DFT results

Cu5Au6 (space group Immm), (001) surface
functional: r²SCAN
specific surface energy: 1.2 J/m^2

RhTaSi (space group Pnma, orthorhombic), (001) surface plane
functional: r2SCAN+rVV10
specific surface energy: 3.1 J/m^2

ScNd₂Si₂ (space group P4/mbm, tetragonal), (310) surface plane
functional: r²SCAN
specific surface energy: 1.3 J/m^2

MoHfN₂ (space group Pnma, orthorhombic), (111) surface plane
functional: r²SCAN
specific surface energy: 2.1 J/m^2

TcNb₃ (space group P4/mmm, tetragonal), (211) surface plane
functional: r²SCAN
specific surface energy: 2.9 J/m^2

PbSn15S32 (space group R-3m), (01-12) surface
functional: r²SCAN
specific surface energy: 0.4 J/m^2

AlRe₂ (space group I4/mmm, tetragonal), (107) surface plane
functional: r²SCAN
specific surface energy: 3.1 J/m^2

LaTa₇O₁₉ (lanthanum heptatantalate) (space group P6̄c2, hexagonal), (101̄2) surface plane
functional: r²SCAN
specific surface energy: 1.3 J/m^2

PdNb₂Te₆ (space group C2/m, monoclinic), (201̄) surface plane
functional: r2SCAN+rVV10
specific surface energy: 0.3 J/m^2

C15b SnCu₄Mg, (331) surface plane
functional: r²SCAN
specific surface energy: 1.5 J/m^2

Pd₂Ba₅ (space group C2/c, monoclinic), (310) surface plane
functional: r²SCAN
specific surface energy: 0.4 J/m^2

LiAlSe₂ (lithium aluminum diselenide) (space group I4̄2d, tetragonal), (211) surface plane
functional: r2SCAN+rVV10
specific surface energy: 0.8 J/m^2